Computed values

Crystal; Symmetry; Case; Theory; Calculated VBM–CBM gap [eV]
NbW8; -; (100) film, about 10 Å thick; PBEsol; 0.0
antiperovskite Cu4N; -; -; optB86b-vdW; 0.0
NbTa2TiC4; I-4m2, no. 119; -; HSE12s; 0.0
Al2GaP3; P31m, no. 157; -; SCAN+rVV10; 1.9
AgMgCl3; P21/m, no. 11; (001) face, 17.7 Å thick layer; BEEF-vdW; 2.7
Al2AsSb; Pmc21; (010) surface, 7.2 Å film; r²SCAN; 1.1
Pb6S2SeTe3; C2/m, no. 12; -; r²SCAN+rVV10; 0.8
Ga2Pd2YBa; P-3m1, no. 164; (11-20) face, 9.0 Å thick layer; HSE06; 0.0